{"compound": "native oxide of molybdenum, modeled as amorphous MoO3 with 4.1 OH per nm²", "system": "reaction Ru(EtCp)2 → C14H17Ru* + H* (by C-H scission; Ru(EtCp)2 = bis(ethylcyclopentadienyl)ruthenium) at a full inhibitor layer of acetic acid (bound by AcOH + OH* → C2H3O2* + H2O; 4.1 per nm²), 1.46 nm² periodic slab model", "method": "HSE06-D3(BJ)//r²SCAN+rVV10", "remark": "not checked against measurements; a structure isn't fully relaxed; its electronic state is in doubt; one patch of a glass that a learned potential made; other bonds change too; the reference layer relaxed to a lower form", "surface reaction barrier starting from the adsorbed state [eV]": 0.53}
{"compound": "Si(100)-(2×1), with one NH2 and one H on each dimer, and every NH2 on the same side of the row", "system": "(cyclopentadienyl)tris(dimethylamido)hafnium adsorbed, 1.18 nm² cell", "method": "rev-vdW-DF2//r²SCAN+rVV10", "remark": "not checked against measurements", "non-dissociative adsorption energy (negative if bound) [eV]": -0.66}
{"compound": "α-cristobalite SiO2(101) (Si-H coverage 4.9 nm⁻²)", "system": "reaction Si-H* + Mo(PhEt)2 → Si-Mo(PhEt)(PhEt·H)* (Mo(PhEt)2 = bis(ethylbenzene)molybdenum), 1.63 nm² periodic slab model", "method": "HSE06-D3(BJ)//r²SCAN+rVV10", "remark": "r2SCAN+rVV10 missed its lab check on barriers; a lower path may exist; the saddle may be that of another motion", "surface reaction barrier starting from the adsorbed state [eV]": 1.92, "TS energy relative to separated reactants [eV]": 1.16}
{"compound": "non-crystalline HfO2 with 6.7 surface OH groups per square nanometer", "system": "reaction GaCl3 → GaCl2* + Cl* at a full inhibitor layer of aniline (bound by aniline + OH* → C6H6N* + H2O; 4.2 per nm²), 1.19 nm² periodic slab model", "method": "HSE06-D3(BJ)//r²SCAN+rVV10", "remark": "not checked against measurements; one patch of a glass that a learned potential made", "energy of the adsorbed products relative to the separated reactants [eV]": -0.32}
{"compound": "clean (110) surface of tungsten", "system": "reaction SiH2I2 → SiH2I* + I* at a full inhibitor layer of butanethiol (bound by BuSH → C4H9S* + ½ H2; 6.1 per nm²), less one molecule per cell,, 1.48 nm² periodic slab model", "method": "r²SCAN+rVV10", "remark": "not checked against measurements; the inhibitors move aside, over an unknown barrier; the reference layer relaxed to a lower form; the top may be a constrained point on the way into the layer", "TS energy relative to separated reactants [eV]": -0.05}
{"compound": "clean (10-10) surface of ruthenium", "system": "tetrakis(dimethylamido)hafnium adsorbed on a full inhibitor layer of aniline (bound by aniline → C6H6N* + ½ H2; 3.3 per nm²), less one molecule per cell,, 0.92 nm² periodic slab model", "method": "transition-state theory on r²SCAN+rVV10", "remark": "not checked against measurements; crowded by its periodic images; r2SCAN+rVV10's magnetism here may be an artefact; with estimated vibrations", "activation energy for molecular desorption from the Arrhenius equation at 250 °C [eV]": 1.22, "lg(A/s⁻¹) for desorption of the undissociated molecule, T = 250 °C": 19.1, "log10 of the molecular desorption rate constant in s⁻¹ at 150 °C": 4.5, "log10 of the molecular desorption rate constant in s⁻¹ at 250 °C": 7.3, "log10 of the molecular desorption rate constant in s⁻¹ at 350 °C": 9.2}
{"compound": "clean TiN(100) surface", "system": "diethylzinc adsorbed on a full inhibitor layer of aniline (bound by aniline → C6H6N* + ½ H2; 4.5 per nm²), less one molecule per cell,, 1.78 nm² periodic slab model", "method": "transition-state theory on optB88-vdW//r²SCAN+rVV10", "remark": "not checked against measurements; its electronic state is in doubt; with estimated vibrations", "activation energy for molecular desorption from the Arrhenius equation at 250 °C [eV]": 0.84, "log10 of the molecular desorption rate constant in s⁻¹ at 150 °C": 6.9, "log10 of the molecular desorption rate constant in s⁻¹ at 250 °C": 8.9, "log10 of the molecular desorption rate constant in s⁻¹ at 350 °C": 10.1}
{"compound": "bare tetragonal W2N(001), of the β-Mo2N type", "system": "MoCl5 adsorbed, 1.46 nm² cell, gas at 10 Pa", "method": "transition-state theory on optB88-vdW//r²SCAN+rVV10", "remark": "not checked against measurements; its electronic state is in doubt; the slab has a lower form", "log10(equilibrium coverage) of the molecularly adsorbed species at 250 °C, as a fraction of sites and with reactions neglected": 0.0}
{"compound": "hydroxylated hexagonal La2O3(0001) (10.0 OH/nm²)", "system": "reaction Ru(tmm)(CO)3 → RuC7H6O3* (in which the surface's O-H bond parts; Ru(tmm)(CO)3 = tricarbonyl(trimethylenemethane)ruthenium) at a full inhibitor layer of butanethiol (bound by BuSH + OH* → C4H9S* + H2O; 5.8 per nm²), lateral cell area 1.20 nm², under 10 Pa of gas", "method": "transition-state theory on optB88-vdW//r²SCAN+rVV10", "remark": "not checked against measurements; from a constrained structure, not a true saddle; the slab has a lower form; the surface has many forms, and lower ones may exist; with estimated vibrations", "Arrhenius activation energy of the surface reaction starting from the adsorbed state at 250 °C [eV]": 5.96, "log10 k_fwd (k_fwd in s⁻¹, adsorbed reactant) at 250 °C": -45.1, "log10 of the probability of reaction per gas-surface collision at 250 °C": -59.2}
{"compound": "clean (111) surface of rhodium", "system": "reaction C4H9S* → C4H8 + SH* at a full inhibitor layer of butanethiol (bound by BuSH → C4H9S* + ½ H2; 7.0 per nm²), 0.99 nm² periodic slab model", "method": "rev-vdW-DF2//r²SCAN+rVV10", "remark": "r2SCAN+rVV10 missed its lab check on layers' densities and losses; its electronic state is in doubt; r2SCAN+rVV10's magnetism here may be an artefact", "reaction energy to the adsorbed products [eV]": 0.65, "reaction energy including product desorption [eV]": 1.03, "energy cost of desorbing the volatile by-product [eV]": 0.37}
{"compound": "disordered RuO2 layer on Ru(0001), with 3.8 OH per nm² (a model of ruthenium's native oxide)", "system": "reaction C2H3O2* → C2H3O* + O* at a full inhibitor layer of acetic acid (bound by AcOH + OH* → C2H3O2* + H2O; 3.8 per nm²), 1.57 nm² cell", "method": "transition-state theory on r²SCAN+rVV10", "remark": "this method missed its lab check on layers' densities and losses; a lower path may exist; faster ways of decomposing weren't searched; its electronic state is in doubt; one patch of a glass that a learned potential made; the loss may only thin the layer; the product can fall back, so it assumes a further step that takes 1 s; the products may lie far above their lowest places; with estimated vibrations", "log10(r_net / s⁻¹) per site at 150 °C, competing reactions neglected": -19.2, "log10(r_net / s⁻¹) per site at 250 °C, competing reactions neglected": -15.5, "log10(r_net / s⁻¹) per site at 350 °C, competing reactions neglected": -13.0, "log10(r_net / s⁻¹) per site at 450 °C, competing reactions neglected": -11.2}
{"compound": "clean (0001) surface of cobalt", "system": "bis(cyclopentadienyl)cobalt adsorbed on a full inhibitor layer of butanethiol (bound by BuSH → C4H9S* + ½ H2; 6.1 per nm²), less one molecule per cell,, 1.47 nm² periodic slab model", "method": "r²SCAN+rVV10", "shortest H···H distance between the molecule and an inhibitor [Å]": 2.26, "precursor Co height relative to the top of the undisturbed layer (highest heavy atom) [Å]": 2.0, "net QTAIM (Bader) charge of the adsorbed species [e]": 0.06}
{"compound": "clean (111) surface of copper", "system": "reaction Ru(tmm)(CO)3 → Ru(CO)3* + tmm* (Ru(tmm)(CO)3 = tricarbonyl(trimethylenemethane)ruthenium), lateral cell area 0.88 nm², under 10 Pa of gas", "method": "transition-state theory on rev-vdW-DF2//r²SCAN+rVV10", "remark": "this method missed its lab check on sticking probabilities; a lower, reacted state exists; crowded by its periodic images; the product can fall back, so it assumes a further step that takes 1 s; the saddle covers only part of the step; the saddle may be that of another motion; with estimated vibrations", "log10(r_net / s⁻¹) per site at 150 °C, competing reactions neglected": -2.4, "log10(r_net / s⁻¹) per site at 250 °C, competing reactions neglected": -4.5, "log10(r_net / s⁻¹) per site at 350 °C, competing reactions neglected": -5.9, "log10(r_net / s⁻¹) per site at 450 °C, competing reactions neglected": -6.8}
{"compound": "disordered RuO2 layer on Ru(0001), with 3.8 OH per nm² (a model of ruthenium's native oxide) versus amorphous Si3N4 with 4.3 NH2 and 4.3 NH per nm²", "system": "initial uptake of tris(acetylacetonato)ruthenium with no inhibitor, p_precursor = 10 Pa", "method": "transition-state theory on r²SCAN+rVV10 (no better than guessing on published processes)", "remark": "this method missed its lab check on sticking probabilities; first steps on ideal surfaces, not a film's selectivity; one patch of a glass that a learned potential made; the slab has a lower form; this approach missed its lab check on selectivity; uptake on oxidised Ru may be too low", "log₁₀ of the uptake-rate ratio of oxidized Ru to Si3N4 at 250 °C": 9.3, "log₁₀ of the uptake-rate ratio of oxidized Ru to Si3N4 at 350 °C": 7.7}
{"compound": "molybdenum (110) surface with an ordered (2×1) oxygen adlayer in three-fold hollows at half-monolayer coverage", "system": "MoO2Cl2 adsorbed on a full inhibitor layer of aniline (bound by aniline → C6H6N* + ½ H2; 3.9 per nm²), less one molecule per cell,, 1.82 nm² periodic slab model", "method": "transition-state theory on r²SCAN+rVV10", "remark": "not checked against measurements; with estimated vibrations", "activation energy for molecular desorption from the Arrhenius equation at 400 °C [eV]": 2.05, "lg(A/s⁻¹) for desorption of the undissociated molecule, T = 400 °C": 17.8, "log10 of the molecular desorption rate constant in s⁻¹ at 250 °C": -1.9, "log10 of the molecular desorption rate constant in s⁻¹ at 400 °C": 2.5, "log10 of the molecular desorption rate constant in s⁻¹ at 550 °C": 5.3}
{"compound": "bare TiC(100)", "system": "MoOCl4 adsorbed, 1.21 nm² cell", "method": "transition-state theory on optB88-vdW//r²SCAN+rVV10", "remark": "not checked against measurements", "activation energy for molecular desorption from the Arrhenius equation at 250 °C [eV]": 3.56, "log10 of the molecular desorption rate constant in s⁻¹ at 150 °C": -23.7, "log10 of the molecular desorption rate constant in s⁻¹ at 250 °C": -15.5, "log10 of the molecular desorption rate constant in s⁻¹ at 350 °C": -10.0, "log10 of the molecular desorption rate constant in s⁻¹ at 450 °C": -6.1}
{"compound": "β-Si3N4(0001) with 6.0 Cl and 6.0 NH per nm²", "system": "reaction N-H* + HfCl4 → N-HfCl3* + HCl, 1.50 nm² cell", "method": "ωB97M-V//r²SCAN+rVV10", "remark": "not checked against measurements", "energy of the adsorbed products relative to the separated reactants [eV]": 1.59, "ΔEr for non-interacting reactants going to non-interacting products [eV]": 1.75, "energy cost of desorbing the volatile by-product [eV]": 0.16}
{"compound": "amorphous Ta2O5 with 4.7 OH per nm²", "system": "reaction MoCp2H2 → MoH(C5H5)2* + H* (MoCp2H2 = bis(cyclopentadienyl)dihydridomolybdenum), 1.27 nm² cell, gas at 10 Pa", "method": "transition-state theory on optB88-vdW//r²SCAN+rVV10", "remark": "r2SCAN+rVV10 missed its lab check on sticking probabilities; one patch of a glass that a learned potential made; the slab has a lower form; with estimated vibrations", "log10 k_fwd (k_fwd in s⁻¹, adsorbed reactant) at 250 °C": -3.3}